Calculated properties

[r²SCAN+rVV10] two-layer NbTe2Br2 slab: out-of-plane interlayer stiffness = 38.2 GPa/nm, interlayer shear force constant per unit area = 10.7 GPa/nm, vertical gap between the layers' outermost atomic centres = 2.33 Å
[r²SCAN+rVV10] two-layer MgI2 slab (remark: this method failed a lab check: normal stiffness): out-of-plane interlayer stiffness = 32.5 GPa/nm
[r²SCAN+rVV10] two-layer arsenic (remark: this method failed a lab check: normal stiffness): out-of-plane interlayer stiffness = 24.8 GPa/nm
[r²SCAN+rVV10] As2S3 homobilayer (parent space group 2) (remark: this method failed a lab check: normal stiffness): out-of-plane interlayer stiffness = 60.7 GPa/nm
[r²SCAN+rVV10] bilayer CrSe2: out-of-plane interlayer stiffness = 77.6 GPa/nm, interlayer shear force constant per unit area = 32.3 GPa/nm, vertical gap between the layers' outermost atomic centres = 2.83 Å
[r²SCAN+rVV10] bilayer Ta2PtSe7: out-of-plane interlayer stiffness = 58.7 GPa/nm, interlayer shear force constant per unit area = 15.0 GPa/nm, vertical gap between the layers' outermost atomic centres = 0.783 Å
[r²SCAN+rVV10] bilayer NbIrTe4: out-of-plane interlayer stiffness = 55.2 GPa/nm, interlayer shear force constant per unit area = 20.8 GPa/nm, vertical gap between the layers' outermost atomic centres = 2.74 Å
[r²SCAN+rVV10] bilayer HfSiTe: out-of-plane interlayer stiffness = 44.8 GPa/nm, interlayer shear force constant per unit area = 30.7 GPa/nm, vertical gap between the layers' outermost atomic centres = 3.09 Å
[r²SCAN+rVV10] two-layer Mn(OH)2 slab (remark: this method failed a lab check: normal stiffness): out-of-plane interlayer stiffness = 156 GPa/nm
[r²SCAN+rVV10] two-layer TaNiTe3 slab: out-of-plane interlayer stiffness = 52.1 GPa/nm, interlayer shear force constant per unit area = 22.5 GPa/nm, vertical gap between the layers' outermost atomic centres = 2.56 Å
[r²SCAN+rVV10] two-layer ScOI slab (remark: this method failed a lab check: normal stiffness): out-of-plane interlayer stiffness = 37.8 GPa/nm
[r²SCAN+rVV10] bilayer NbFeTe4: out-of-plane interlayer stiffness = 52.9 GPa/nm, interlayer shear force constant per unit area = 19.3 GPa/nm, vertical gap between the layers' outermost atomic centres = 2.78 Å
[r²SCAN+rVV10] two-layer LuOBr slab (remark: this method failed a lab check: normal stiffness): out-of-plane interlayer stiffness = 39.7 GPa/nm
[r²SCAN+rVV10] two-layer Nb2AgS4 slab: out-of-plane interlayer stiffness = 77.4 GPa/nm, interlayer shear force constant per unit area = 10.5 GPa/nm, vertical gap between the layers' outermost atomic centres = 3.03 Å
[r²SCAN+rVV10] bilayer TaPd2Te2: out-of-plane interlayer stiffness = 46.6 GPa/nm, interlayer shear force constant per unit area = 14.3 GPa/nm, vertical gap between the layers' outermost atomic centres = 3.30 Å
[r²SCAN+rVV10] two-layer CoTe slab: out-of-plane interlayer stiffness = 42.9 GPa/nm, interlayer shear force constant per unit area = 29.1 GPa/nm, vertical gap between the layers' outermost atomic centres = 3.10 Å